Computed values

rSCAN run on LuGaO3 (Pm-3m) finished: harmonic mean of the directional hole effective masses = 0.797 m₀
r²SCAN run on BaBi2Al2O7 (barium bismuth aluminum oxide) (R32) (remark: doubtful) finished: harmonic mean of the directional hole effective masses = 1.742 m₀
r²SCAN+D3(BJ)-ATM run on Y4Ag4Se3STe4 (Pm), +3.6% shear strain between [001] and [010] finished: harmonic mean of the directional hole effective masses = 0.650 m₀, elastic strain energy = 2.291 meV per atom, shear stress component = 0.747 GPa
GGA-PBEsol run on CdSr2O3 (cadmium strontium oxide) (C2/c) (remark: doubtful) finished: harmonic mean of the directional hole effective masses = 1.518 m₀
DFT-LDA run on Ga2Al4P5As (Cm), +2% biaxial strain in the (001) plane finished: harmonic mean of the directional hole effective masses = 0.278 m₀
r²SCAN run on C9F5N (P-1) (remark: doubtful) finished: harmonic mean of the directional hole effective masses = 8.110 m₀
GLLB-SC run on Ca2GeS4 (P21/m) finished: harmonic mean of the directional hole effective masses = 0.761 m₀
SOGGA run on In3La3Se2S4 (P1) finished: harmonic mean of the directional hole effective masses = 0.427 m₀
GGA-PBEsol run on CaCdOS (P63mc) finished: harmonic mean of the directional hole effective masses = 0.498 m₀
r²SCAN run on InZn2PN4 (I-4) (remark: doubtful) finished: harmonic mean of the directional hole effective masses = 0.969 m₀
r²SCAN run on LaNa2BiS4 (lanthanum sodium bismuth sulfide) (P-1) finished: harmonic mean of the directional hole effective masses = 1.050 m₀
GGA-PBEsol run on CdHgZn6Te8 (cadmium mercury zinc telluride) (Cm) finished: harmonic mean of the directional hole effective masses = 0.191 m₀